[r2SCAN+rVV10] bare Cu(111), reaction [C4H9S]* + Ta(NMe2)5 → NMe2* + [C4H9S]Ta(NMe2)4 (Ta(NMe2)5 = pentakis(dimethylamido)tantalum) at a full inhibitor layer of butanethiol (bound by BuSH → C4H9S* + ½ H2; 6.1 per nm²), 1.48 nm² cell (remark: not checked against measurements; a surface atom is drawn up, over an unknown barrier; an inhibitor lifts off the surface, over an unknown barrier; includes a rearrangement of the surface; the top may be a constrained point on the way into the layer): energy of the transition state with respect to the separated reactants = 2.95 eV
[optB88-vdW//r2SCAN+rVV10] amorphous Si3N4 surface with 4.3 NH2 nm⁻² and 4.3 NH nm⁻², reaction [C2H3O2]* + WCl5 → Cl* + [C2H3O2]WCl4 at a full inhibitor layer of acetic acid (bound by AcOH + NH2* → C2H3O2* + NH3; 4.3 per nm²), less one molecule per cell,, 1.16 nm² surface unit cell (remark: not checked against measurements; its edge-sharing tetrahedra may be unusually reactive; one patch of a glass that a learned potential made; the slab has a lower form): energy of the transition state with respect to the separated reactants = 0.54 eV, Ea from the adsorbed state = 1.87 eV, reaction energy from the separated reactants to the adsorbed products = -0.72 eV, ΔE_rxn (separated reactants → separated products) = -0.16 eV
[optB88-vdW//r2SCAN+rVV10] amorphous SiO2 with 4.1 OH per nm², reaction O-H* + RuCpEt(CO)2 → O-RuEt(CO)2* + CpH (RuCpEt(CO)2 = dicarbonyl(cyclopentadienyl)(ethyl)ruthenium) at a full inhibitor layer of (dimethylamino)trimethylsilane (bound by SiMe3(NMe2) + H* → SiC3H9* + C2H7N; 2.8 per nm²), less one molecule per cell,, 1.45 nm² cell (remark: not checked against measurements; one patch of a glass that a learned potential made; the slab has a lower form): energy of the transition state with respect to the separated reactants = 0.79 eV, Ea from the adsorbed state = 1.74 eV, ETS(inhibited) − ETS(uninhibited), each at its best site = 0.66 eV, reaction energy from the separated reactants to the adsorbed products = 0.33 eV, ΔE_rxn (separated reactants → separated products) = 1.22 eV
[r2SCAN+rVV10] a-Al2O3 with an OH site density of 7.2 sites/nm², reaction O-H* + Si2H6 → O-SiH2(SiH3)* + H2, 1.11 nm² surface unit cell (remark: this method missed its lab check on barriers; one patch of a glass that a learned potential made; the slab has a lower form): energy of the transition state with respect to the separated reactants = 0.39 eV
[r2SCAN+rVV10] clean Ru(0001), reaction Hf(OiPr)4 → C12H27HfO4* + H* (by C-H scission; Hf(OiPr)4 = tetraisopropoxohafnium) at a full inhibitor layer of (dimethylamino)trimethylsilane (bound by SiMe3(NMe2) → SiC5H14N* + ½ H2; 1.9 per nm²), 1.57 nm² surface unit cell (remark: not checked against measurements; an unconfirmed saddle; the inhibitors move aside, over an unknown barrier): energy of the transition state with respect to the separated reactants = -0.02 eV, Ea from the adsorbed state = 0.41 eV, ETS(inhibited) − ETS(uninhibited), each at its best site = 2.78 eV
[r2SCAN+rVV10] clean W(110), reaction Hf(OtBu)4 → Hf(OtBu)3* + OtBu* (Hf(OtBu)4 = tetrakis(tert-butoxo)hafnium) at a full inhibitor layer of 3-hexyne (bound by hexyne → C6H9* + ½ H2; 3.4 per nm²), less one molecule per cell,, 1.48 nm² surface unit cell (remark: not checked against measurements): energy of the transition state with respect to the separated reactants = 1.57 eV, Ea from the adsorbed state = 2.64 eV, ETS(inhibited) − ETS(uninhibited), each at its best site = 4.48 eV, reaction energy from the separated reactants to the adsorbed products = 0.62 eV
[rev-vdW-DF2//r2SCAN+rVV10] clean (100) surface of TiN, reaction RuO4 → RuO4* (between the inhibitors) at a full inhibitor layer of acetylacetone (enol) (bound by Hacac → C5H7O2* + ½ H2; 3.4 per nm²), 1.78 nm² surface unit cell (remark: not checked against measurements; the top may be a constrained point on the way into the layer): energy of the transition state with respect to the separated reactants = -0.27 eV
[r2SCAN+rVV10] amorphous HfO2 with 6.7 OH per nm², reaction HfCl4 → HfCl3* + Cl* at a full inhibitor layer of iodoethane (bound by EtI → C2H5* + I*; 1.7 per nm²), 1.19 nm² cell (remark: not checked against measurements; one patch of a glass that a learned potential made): energy of the transition state with respect to the separated reactants = -0.76 eV, Ea from the adsorbed state = 0.99 eV, ETS(inhibited) − ETS(uninhibited), each at its best site = 1.52 eV, reaction energy from the separated reactants to the adsorbed products = -1.22 eV
[r2SCAN+rVV10] SiOCN glass (H atomic fraction 11%, model stoichiometry Si40O40N18C10H14), reaction Si-N + NH3 → Si-NH2 + H-N of one molecule with one Si-N bond, lowest-lying among such bonds considered (remark: barely checked against measurements; the glass is a bond-switching model; probably about 0.2 eV too low, to judge by coupled cluster on molecules): E(TS) − E(free molecule) − E(empty glass) = 0.35 eV
[r2SCAN+rVV10] porous low-k organosilicate glass (SiCOH) with two methyl groups per three Si atoms (simulated as Si27C18O45H54), reaction Si-CH3 + HCl → Si-Cl + CH4 of one molecule with one Si-CH3 bond, at one 1.84 Å bond picked for a low transition state, with the attacked Si bonded to O at 1.61, O at 1.63, O at 1.63 and C at 1.84 Å, and the leaving C to 3 H and 1 Si at angles of 111°, 111° and 112° to the bond (remark: barely checked against measurements; the glass is a bond-switching model; probably about 0.2 eV too low, to judge by coupled cluster on molecules): E(TS) − E(free molecule) − E(empty glass) = 1.42 eV, transition-state energy above the molecule's lowest state beside the bond = 1.84 eV